{"compound": "Rb2GeS3", "space_group": "C2/m", "system": "(001) surface, ending in S over Rb, from the bulk band edges", "method": "DFT-HSE06", "ionization potential [eV]": 5.63}
{"compound": "Sc2S3", "space_group": "No. 70", "system": "neutral V(S) center, site 16e at 0.37 0.12 0.12, S-rich", "method": "DFT-r2SCAN", "formation energy without structural relaxation [eV]": 4.59, "net moment change [μB]": 0.0}
{"compound": "AlCrF6", "space_group": "No. 148", "system": "(10-14) surface, terminated by 2 F, with AlCrF2 beneath", "method": "r²SCAN+U", "energy of occupied surface states above the valence band maximum [eV]": 0.88, "energy of the lowest unoccupied surface state below the CBM [eV]": 0.25, "average surface stress (fxx + fyy)/2 (positive in tension) [N/m]": 0.2}
{"compound": "Ni2CuSn", "space_group": "Fm-3m", "system": "(100) surface, ending in 2 Ni over CuSn and, on the other side, ending in CuSn over 2 Ni", "method": "DFT-r2SCAN", "averaged surface energy E_surf [J m⁻²]": 1.90, "half the trace of the mean surface stress tensor (tensile positive) [N/m]": 2.2}
{"compound": "Ca2NiRuO6", "space_group": "No. 12", "method": "r²SCAN+U", "net spin moment [μB per atom]": 0.40}
{"compound": "InGaZnO4", "space_group": "No. 10", "system": "Zn(Ga)–Mg(Zn) pair, an ordered alloy", "method": "PBE0", "binding energy Eb (energy cost of separating the pair) for Mg(Zn)⁰ + Zn(Ga)⁰ → (Mg(Zn)–Zn(Ga))⁰ [eV]": 0.04, "binding energy Eb (energy cost of separating the pair) for Mg(Zn)⁰ + Zn(Ga)⁻¹ → (Mg(Zn)–Zn(Ga))⁻¹ [eV]": 0.04}
{"compound": "Y2Mo4O15", "space_group": "P21/c", "system": "Co on Mo's site, site 4e at 0.12 0.1 0.16", "method": "r²SCAN with HSE06 band edges", "(-1/-2) CTL above the VBM [eV]": 3.14, "(-1/-2) CTL below the CBM [eV]": 1.66, "(-2/-3) CTL above the VBM [eV]": 4.46, "(-2/-3) CTL below the CBM [eV]": 0.34}
{"compound": "HgGa4As4Se", "space_group": "No. 160", "system": "La(Hg) center, in the growth that favours it most", "method": "r²SCAN+rVV10 with HSE06 band edges", "formation energy (charge +1, Fermi level at VBM) [eV]": 1.47, "formation energy (charge 0, Fermi level at VBM) [eV]": 2.45, "formation energy (charge -1, Fermi level at VBM) [eV]": 3.92}
{"compound": "wurtzite GaN", "system": "V(Ga)–Cd(Ga) pair", "method": "DFT-r2SCAN", "remark": "Cd_Ga–v_Ga(0) can rearrange into a lower defect; the host may rearrange around Cd_Ga–v_Ga(0); Cd_Ga–v_Ga can rearrange into a lower defect", "(0/-2) CTL above the VBM [eV]": 1.05}
{"compound": "Cu2WO4", "space_group": "No. 2", "system": "Ta(W) center, site 2i at 0.49 0.07 0.82", "method": "r²SCAN with HSE06 band edges", "remark": "further charges may be stable", "FWHM at 300 K of the luminescence from electron capture by a centre of charge 0 [eV]": 0.29}
{"compound": "KBePO4", "space_group": "No. 33", "system": "N(O) center, site 4a at 0.25 0.04 0.23, in the growth that favours it most", "method": "r²SCAN with HSE06 band edges", "formation energy (charge +3, Fermi level at VBM) [eV]": 1.79, "formation energy (charge +2, Fermi level at VBM) [eV]": 0.86, "formation energy (charge +1, Fermi level at VBM) [eV]": 1.32, "formation energy (charge 0, Fermi level at VBM) [eV]": 2.35, "formation energy (charge -1, Fermi level at VBM) [eV]": 5.52}
{"compound": "SrIrSi2", "space_group": "No. 63", "system": "(010) surface, terminated by half a layer of Sr, with Ir beneath and, on the other side, terminated by half a layer of Sr, with Si beneath", "method": "DFT-r2SCAN", "averaged surface energy E_surf [J m⁻²]": 1.36, "half the trace of the mean surface stress tensor (tensile positive) [N/m]": 2.0}
{"compound": "Ca3WO6", "space_group": "R-3", "system": "interstitial O", "method": "r²SCAN with HSE06 band edges", "remark": "further charges may be stable", "unpaired-spin count for q = +1": 1, "unpaired-spin count for q = 0": 0.00, "unpaired-spin count for q = -2": 0.00}
{"compound": "4H-SnS2", "space_group": "P63mc", "system": "Nb on Sn's site, in the growth that favours it most", "method": "r²SCAN+rVV10 with HSE06 band edges", "E_form (EF at midgap) [eV]": 0.77}
{"compound": "sodalite-type Ca4Al6O13", "system": "Cl(O) center, site 2a at 0 0 0", "method": "r²SCAN with HSE06 band edges", "unpaired-spin count for q = +1": 0.00, "unpaired-spin count for q = 0": 1, "unpaired-spin count for q = -1": 0.00}
{"compound": "CoCrO4", "space_group": "No. 63", "system": "(112) surface, O-terminated, with O beneath, from the bulk band edges", "method": "r²SCAN+U", "conduction band minimum below the vacuum level [eV]": 5.87}